DFT (PBEsol) run on ordered Hg₀.₈Cd₀.₂S [I4̄m2] (remark: without LO-TO splitting) finished: maximum zone-center phonon frequency (no LO-TO splitting) = 273 cm-1